Simulation summary

According to r²SCAN+rVV10, hydroxylated monoclinic HfO₂(001) (7.6 bridging OH per nm²) with adsorbed MoO₂Cl₂ (coverage 0.95 per nm², intact) has a shortest bond from adsorbate Cl to surface Hf of 2.93 Å, a shortest bond from adsorbate O to surface Hf of 2.29 Å, a shortest bond from adsorbate Mo to surface O of 1.92 Å, a shortest hydrogen bond (O-H···O, from the surface's H to the acceptor) of 2.05 Å, a largest change in Mo-Cl bond length on adsorption of 0.363 Å and a largest change in Mo-O bond length on adsorption of 0.078 Å.